{"compound": "cobalt bismuth sulfide (Co₃Bi₂S₂)", "space_group": "I2₁3", "method": "r2SCAN+rVV10", "modulus of elasticity in shear [GPa]": 38, "elastic modulus (E) [GPa]": 98}
{"compound": "lithium thallium strontium oxide (LiTl₅Sr₉O₁₂)", "space_group": "P31m", "method": "r2SCAN+rVV10", "E_f [eV per atom]": -2.3}